DFT results

anatase TiO$_{2}$:H (I41/amd) with H_O on 3.12% of O sites, 1.8×10²¹ cm⁻³, periodic dopants in the neutral charge state, lattice vectors of the r2SCAN-relaxed undoped host, spin-orbit effects omitted by TASK on r2SCAN geometries (remark: the same calculation in HSE06 missed its lab check) -> rigid-band conductivity effective mass of the pure host at the same free-electron density 1.13 m₀, unscreened Drude plasma frequency of the pure host with equivalent rigid-band electron doping 1.50 eV
Cu (Fm-3m), randomly placed I atoms on Cu sites, 2.9 per 100 lattice sites by r2SCAN on PBEsol geometries -> N(E$_{F}$) 0.28 states/(eV atom)
β-Ga$_{2}$O$_{3}$, substitutional nitrogen impurity at the oxygen site neighboring an oxygen vacancy (NO–VO), first O site 3-coordinate by Ga, mean 1.91 Å, second O site 4-coordinate by Ga, mean 2.01 Å, spin-only moments 0 μB (charge +1) and 1 μB (charge 0), charge +1 in a higher-lying local minimum by DD-r2SCAN (remark: one charge is never the lowest (negative U)) -> mass-weighted atomic displacement between the relaxed +1 and 0 charge states 9.11 amu^½ Å, maximum ionic displacement between the +1 and 0 charge states 1.03 Å
InGaZnO4 (P2/m), Al on Ga's site next to a vacancy of Zn, with its cations ordered, net spin 1 μB at charge +1 and 0 μB at charge 0 by HISS (remark: one charge is never the lowest (negative U); such barriers missed their lab check, and real ones can be far lower) -> classical barrier for electron capture at charge state +1 (configuration-coordinate diagram) 0.03 eV, Marcus barrier height for electron trapping at the defect with charge +1 0.05 eV, Marcus barrier for hole capture in charge state 0 0.01 eV
tungsten impurity at the CSL Σ9 (114)[1$\bar{1}$0] symmetric tilt boundary in fcc iridium, solute swapped for an Ir atom 0.8 Å from the plane of the boundary, one per 1.25 nm² of boundary area by DFT-r2SCAN (remark: this method missed its lab check) -> segregation energy from substitutional solution in bulk iridium (negative when the solute is bound) -0.15 eV
HfCpCl3 adsorbed on Si-terminated HfSi(210) (axes b < c < a) by detailed balance with unit sticking on r2SCAN+rVV10//rev-vdW-DF2 (remark: the same calculation in rev-vdW-DF2 missed its lab check on binding energies) -> log10 of the rate constant for desorption in s⁻¹ at 200 °C -6.5, log10 of the rate constant for desorption in s⁻¹ at 300 °C -2.1, log10 of the rate constant for desorption in s⁻¹ at 400 °C 0.9
polar orthorhombic (Pca21) ZrO2 with Sr on 3.12% of the cation sites, compensating vacancies on 1.56% of the O sites and uncompensated vacancies on 1.56% of the O sites, stress-free, one quasi-random Zr31SrO62 cell by r2SCAN+rVV10 (remark: not checked against measurements) -> Hill-averaged bulk modulus 199 GPa, shear modulus G (VRH) 99 GPa
SiHCl3 adsorbed on Si-terminated tetragonal MoSi2(112) precovered with 8.1 CO per nm², 1.24 nm² cell by r2SCAN+rVV10//rev-vdW-DF2 (remark: the same calculation in rev-vdW-DF2 missed its lab check on clean surfaces; the surface itself rearranges; the layer rearranges into a lower form than its reference; an adsorbed state may be short-lived; the layer has a lower arrangement that the search missed; may include a further rebuilding of the surface) -> ΔE$_{ads}$ (negative for stable adsorption) -0.43 eV, ΔE$_{ads}$ relative to the clean surface (positive = weaker adsorption) -0.02 eV
V_Si near the nitrided SiO$_{2}$/4H-SiC interface on the polar faces, 6.4 Å into the 4H-SiC from interface 2, the C face, (000-1), of 4H-SiC against nitrided SiO2, at a site bonded to 4 C, Fermi level at the VBM of 4H-SiC, against Si by DFT-HSE06 (remark: one site in one model; not checked against measurements) -> formation energy, charge state -1 9.50 eV, formation energy, charge state -2 11.85 eV, formation energy, charge state -3 14.56 eV, formation energy, charge state -4 17.72 eV
the reaction CO* → C* + O* on Si-terminated tetragonal WSi2(112) precovered with 9.6 CO per nm², 1.24 nm² cell by RPBE//rev-vdW-DF2 (remark: the layer has a lower arrangement that the search missed; the surface itself rearranges; the search may have missed a lower arrangement of the layer; may include a further rebuilding of the surface; the layer is metastable) -> transition-state energy referenced to the vapour-phase reactant 1.76 eV, E$_{TS}$(covered) − E$_{TS}$(clean), both relative to the gas phase 1.03 eV
monoclinic ZrO$_{2}$ (P2$_{1}$/c, monoclinic), substitutional carbon impurity at the oxygen site neighboring a substitutional nitrogen impurity at the oxygen site (CO–NO), charge +2, spin 1/2, on the O site with 3 Zr at a mean 2.09 Å and the O site with 3 Zr at a mean 2.09 Å, about C1 symmetry, nucleus: O with 4 Zr at 2.09 to 2.32 Å, 4.09 Å from the atom with the most spin by PBEsol on HSE06 geometries -> isotropic ¹⁷O HFCC -6.83 MHz, ¹⁷O anisotropic HFCC A$_{aniso}$ (A∥ = A$_{iso}$ + 2A_aniso) -2.88 MHz, ¹⁷O quadrupole coupling constant 0.66 MHz, ∫(ρ↑ − ρ↓) dV over the atom's Voronoi cell 0.022 electrons
C_i near the Al$_{2}$O$_{3}$/4H-SiC(0001) interface, 4.4 Å deep in a-Al$_{2}$O$_{3}$ on C-face 4H-SiC (000$\bar{1}$), interface 2, bonded to 1 Al and 2 O in charge state +2, to 3 Al and 1 O in charge state -2 by TASK (remark: one site in one model; includes a wider rearrangement of the stack; the same calculation in HSE06 missed its lab check) -> trap energy E$_{T}$ − E$_{V}$ for the +2/0 transition, with E$_{V}$ of 4H-SiC 1.05 eV, trap energy E$_{T}$ − E$_{V}$ for the 0/-1 transition, with E$_{V}$ of 4H-SiC 1.34 eV
OH-terminated α-cristobalite SiO$_{2}$(101) with 4.9 single Si-OH groups per nm², band of the Si-O stretch of OH bonded to Si (mixed with the motion of the slab's own bonds; the higher in wavenumber of 2 such; 2 modes per cell) at the reacting site before the step O-HfCl3* + N2H4 → O-HfCl2(NHNH2)* + HCl (earlier: HfCl4 binds at O-H and loses Cl as HCl), 1.6 nm² supercell by rev-vdW-DF2 (remark: not checked against measurements) -> IR intensity per cell from the dynamic dipole normal to the surface 2.8 km/mol
N diffusion along the coincidence interface of Ir(111) with N-terminated wurtzite AlN(000-1), matched at 4:3 surface cells, rotated by 30°, AlN strained by 1% and 1% by RPBE (remark: the same calculation in r2SCAN missed its lab check; an idealized interface) -> migration activation energy E$_{m}$ of the N interstitial along [$\bar{1}$01] 0.84 eV, migration activation energy E$_{m}$ of the N interstitial along [1$\bar{2}$1] 0.84 eV
amorphous Ga-Zn oxide (Ga:Zn = 2:1), Zn atom (bonded to 5 O; to 4 O without the defect; 2.62 Å from the defect) (the higher in coupling of 2 such) at interstitial H (charge +1; as a hydroxyl; nearest metals Ga at 2.3 Å, Zn at 2.6 Å, Zn at 2.6 Å, Ga at 3.0 Å and Zn at 3.3 Å) by LAK on r2SCAN geometries (remark: such values missed their lab check; a learned potential made the glass) -> QCC C_Q for Zn-67 34.3 MHz
MoSe$_{2}$ (2H polytype, P63/mmc) containing 6.7×10²⁰ Sb atoms per cm³ on 2.08% of its Se lattice sites, ordered uncharged dopants in a bulk layered crystal, r2SCAN+rVV10-optimized lattice of the undoped material, spin-orbit effects ignored by HSE06 on r2SCAN+rVV10 geometries (remark: not checked against measurements) -> rigid-band Fermi energy measured downward from the valence band edge of the dopant-free host at matched hole density 0.303 eV, electronic density of states at E$_{F}$ from the undoped band structure, held rigid with the same number of valence band holes 5e+21 per eV per cm³
Rh in place of one Si atom 0.6 Å below the Ni-terminated δ-Ni2Si(100) surface, axes b < a < c by rev-vdW-DF2 -> height of Rh relative to the top atomic plane of the clean surface -1.21 Å, off-site displacement of Rh 0.61 Å, minimum Rh–Ni interatomic distance 2.40 Å, minimum Rh–Si interatomic distance 2.55 Å, Bader charge on Rh -0.34 e, maximum relaxation distance of any host atom 0.37 Å
an extra Zn atom in amorphous HfO2, charge +2, Fermi level at mid-gap, mean over cells' lowest sites by DD-PBE0 on r2SCAN geometries (remark: not checked against measurements; a learned potential made the glass; the glass settled further in some cells) -> E$_{sol}$ vs. isolated Zn atom -1.73 eV
amorphous In-Zn oxide (In:Zn = 5:1), O atom (bonded to 2 In and 2 Zn at 2.01 to 2.27 Å), defect-free, quenched sample 5 by LAK on r2SCAN geometries (remark: such values missed their lab check; a learned potential made the glass) -> ¹⁷O quadrupole coupling C_Q (eQV_zz/h) 3.46 MHz
interstitial O in amorphous In-Ga-Zn oxide (In:Ga:Zn = 5:1:3), at a site where it rests at charge 0 as a peroxide ion, with O bonded to Zn at 2.03 Å, In at 2.18 Å, In at 2.65 Å, and O bonded to In at 2.10 Å, In at 2.16 Å, Fermi level at the conduction band minimum, against ½O2 by DFT-HSE06 (remark: a learned potential made the glass; not checked against measurements, and a related check on crystals missed; a single hole may be bound too weakly; one site in one model) -> formation energy of the defect in the -1 charge state 0.62 eV
LiF (Fm$\bar{3}$m, cubic), under (110)[1$\bar{1}$0] shear, all other stress components relaxed by DFT-r2SCAN (remark: past the first instability in r2SCAN) -> τ$_{true}$ at shear strain γ = 14% 5.65 GPa, τ$_{true}$ at shear strain γ = 17.5% 6.51 GPa, τ$_{true}$ at shear strain γ = 21% 6.89 GPa, τ$_{true}$ at shear strain γ = 24.5% 7.11 GPa, τ$_{true}$ at shear strain γ = 28% 7.17 GPa, τ$_{true}$ at shear strain γ = 31.5% 6.91 GPa
InAlP2 (P-4m2) with Ge on 6.25% of the P sites (1.4×10²¹ cm⁻³), ordered alloy, periodic array of neutral dopants, at the undoped r2SCAN lattice, no spin-orbit coupling by LAK on r2SCAN geometries (remark: not checked against measurements; its carriers are neither clearly free nor bound; the valence band edge is ill-defined) -> theoretical average minority-spin in-gap impurity band energy relative to the VBM 0.54 eV, theoretical minority-spin in-gap impurity band minimum (energy above the VBM) 0.40 eV, theoretical energy above E$_{v}$ of the top of the minority-spin impurity band in the band gap 0.84 eV, degree of filling of the minority-spin dopant band in the forbidden gap 0.0 %, percentage germanium character of the dopant-induced in-gap band in the minority spin channel 27 %, proportion of the impurity-induced minority-spin gap states on the germanium atom's nearest neighbours 29 %
bare TiN(100), etch step *NH2 + *NH → *N + NH3(g) (NH3 forming from NH2 and a neighbouring NH; once the site has reacted with 3 HF), 1.16 nm² cell by r2SCAN+rVV10 (remark: not checked against measurements; the initial surface may have a lower form; the reference surface relaxed to a lower form) -> ΔE$_{rxn}$ (to separated products) 1.00 eV, reaction energy excluding product desorption -0.62 eV
O vacancy with added N near the amorphous HfO$_{2}$/amorphous Al$_{2}$O$_{3}$ interface, within non-crystalline Al$_{2}$O$_{3}$, 0.1 Å from interface no. 1 by DFT-HSE06 (remark: one site in one model; includes a wider rearrangement of the stack; this method missed its lab check) -> E(+2/+1) − E$_{V}$, with E$_{V}$ of amorphous HfO$_{2}$ 2.26 eV, E(+1/-1) − E$_{V}$, with E$_{V}$ of amorphous HfO$_{2}$ 2.40 eV